Simulation summary

| Formula | Space group | Case | Theory | Remark | E$_{f}$,eff (low T, stoichiometric composition) [eV] |
|---|---|---|---|---|---|
| NiAl | Pm$\bar{3}$m, cubic | one added atom of aluminum, Ni-site kick-out, with the displaced Ni kept in the cell | RPBE + dilute-defect thermodynamics | not checked against measurements; a host atom left its site as it relaxed; may not be converged with the cell's size; may depend on the cell's size | 5.24 |
| ScAl | Pm-3m | added Sc atom, having taken the site of one Al, which it pushed off | r²SCAN + dilute-defect thermodynamics | not checked against measurements; may not be converged with the cell's size; may depend on the cell's size; it's magnetic in only some functionals | 4.18 |